{"compound": "AlH2(N(CH3)2) adsorbed on Al-terminated Al3Ti(110)", "method": "r2SCAN+rVV10//rev-vdW-DF2", "remark": "the same calculation in rev-vdW-DF2 missed its lab check; some starts fell apart, so it may be short-lived", "energy of adsorption (negative = exothermic) [eV]": -2.51, "formation energy relative to Al(s), CH4(g), NH3(g) and H2(g) [eV]": 0.24}
{"compound": "reaction Ti(Cp)* + H* → Ti* + CpH* on Si-terminated TiSi(210) (axes b < c < a)", "method": "harmonic transition-state theory on RPBE//rev-vdW-DF2", "remark": "a lower minimum lies just before the saddle; only an estimate, as no saddle converged", "log₁₀(k_1/s⁻¹), forward step, per site with θ = 1 for each adsorbed reactant, T = 200 °C": -17.2, "log₁₀(k_1/s⁻¹), forward step, per site with θ = 1 for each adsorbed reactant, T = 300 °C": -11.8, "log₁₀(k_1/s⁻¹), forward step, per site with θ = 1 for each adsorbed reactant, T = 400 °C": -7.9}
{"compound": "the gas-phase dissociative electron attachment e⁻ + AsHI → AsH + I⁻", "method": "r2SCAN-D4//ωB97X-D3(BJ)", "remark": "not checked against measurements", "0 K thermochemical threshold energy [eV]": -0.85}
{"compound": "low-density amorphous InGaZnO4 (4.75 g/cm³)", "system": "O atom (of a hydroxyl; neighbours In at 2.18 Å (which has 5 O), In at 2.20 Å (6 O); H at 0.970 Å; 0.97 Å from the defect) at interstitial H (charge +1; as a hydroxyl; nearest metals In at 2.6 Å, In at 2.6 Å, Ga at 2.8 Å, Zn at 3.4 Å and In at 3.5 Å)", "method": "HSE06 ΔSCF on r2SCAN geometries", "remark": "a learned potential made the glass; without the cell's charged background, about 0.2 eV higher per unit of positive charge", "ΔE_B(O 1s) with respect to the pristine-film O average [eV]": 1.50}
{"compound": "Σ11 (441)/(-2-25)[1-10] asymmetric tilt grain boundary in diamond-cubic Si", "method": "DFT-r2SCAN", "remark": "not checked against measurements", "Griffith work of fracture to the crystal's plain, relaxed surfaces [J m-2]": 2.72, "perfect-crystal cleavage energy for the planes of the boundary [J m-2]": 3.45}
{"compound": "dissociative attachment process e + NbOCl → Cl⁻ + NbO in the gas phase", "method": "PBE0-D3(BJ)//ωB97X-D3(BJ)", "remark": "not checked against measurements", "0 K thermochemical threshold energy [eV]": 0.89}
{"compound": "Li/Y co-substituted wurtzite ZnO with cation-site fractions of 4.17% Li and 4.17% Y", "system": "no applied stress, one SQS realization with cell contents Zn44Li2Y2O48", "method": "r2SCAN+rVV10", "remark": "not checked against measurements", "piezoelectric coupling coefficient k_t^2 [%]": 13.1}
{"compound": "Ti_5 cluster on 1L-WS2", "method": "r2SCAN+rVV10", "remark": "this method missed its lab check; reactions weren't searched for, so a lower one may exist", "energy of the surface-bond-breaking configuration relative to the lowest-energy intact configuration [eV]": -1.81}
{"compound": "hydrolysis of the Ge–O bond in the GeO2 cluster model Ge(OH)2F-OGe(OH)3 by H2O in aqueous solution", "system": "pure water, 3 explicit water molecules added, via the associative pathway", "method": "r2SCAN-D4/SMD//B3LYP-D4", "remark": "this method missed its lab check; the change with temperature is unreliable", "per-bond log10 TST rate (rate in s⁻¹) in water alone at T = 80 °C": 9.5, "per-bond log10 TST rate (rate in s⁻¹) in water alone at T = 160 °C": 8.3}
{"compound": "displacement of 3 H2O from [Cu(H2O)6]²⁺(aq) by C4H4O6²⁻(aq) to form [Cu(C4H4O6)(H2O)3](aq)", "system": "ligand, in any protonation state: L-tartrate", "method": "ωB97M-V/SMD//B3LYP-D4 with 12 explicit outer waters", "remark": "this method missed its lab check; the method's mean absolute error on like measurements is 1.8 log units", "lg K for complex formation at 25 °C": 9.8, "Δ_rG⦵(25 °C) [kJ mol⁻¹]": -56.0}
{"compound": "initially bare Ir(111), after adsorbing 3.9 Br per nm²", "system": "0.76 nm² cell", "method": "rev-vdW-DF2//r2SCAN+rVV10", "remark": "r2SCAN+rVV10 missed its lab check on level shifts", "WF [eV]": 4.74, "change in work function from the unmodified surface [eV]": -1.03}
{"compound": "gas-phase dissociative electron attachment e⁻ + GeMe3 → GeMe2⁻ + CH3", "method": "r2SCAN-D4//ωB97X-D3(BJ)", "remark": "not checked against measurements", "0 K thermochemical threshold energy [eV]": 1.37}
{"compound": "clean TiN(100)", "system": "tricarbonyl(1,3-cyclohexadiene)ruthenium adsorbed on a full inhibitor layer of butylphosphonic acid (bound by BuPO3H2 → PC4H10O3* + ½ H2; 5.6 per nm²), less one molecule per cell,, A = 1.78 nm², P = 10 Pa", "method": "transition-state theory on optB88-vdW//r2SCAN+rVV10", "remark": "not checked against measurements; with estimated vibrations", "lg θ_eq for molecular adsorption at 250 °C, with no reactions considered": -7.7}
{"compound": "chlorine substituting for oxygen in amorphous In2O3", "system": "charge +1, as a chloride ion, with Cl bonded to In at 2.48 Å, In at 2.72 Å, In at 2.73 Å, In at 2.74 Å", "method": "DFT-r2SCAN", "remark": "a learned potential made the glass", "highest harmonic vibrational frequency of the defect atoms (host fixed) [cm⁻¹]": 272, "net Bader charge of that chlorine atom [e]": -0.64}
{"compound": "gas-phase dissociative electron attachment e⁻ + SnH3(NHMe) → SnH3 + NHMe⁻", "method": "B2GP-PLYP-D3(BJ)//ωB97X-D3(BJ)", "remark": "not checked against measurements", "0 K thermochemical threshold energy [eV]": 2.46}
{"compound": "a-In–Ga–Zn–O with cation ratio In:Ga:Zn = 1:4:1", "system": "O atom (bonded to 3 Ga at 1.82 to 2.16 Å), sample 2, generated by quenching, no defect introduced", "method": "LAK on r2SCAN geometries", "remark": "such values missed their lab check; a learned potential made the glass", "¹⁷O C_Q [MHz]": 6.68}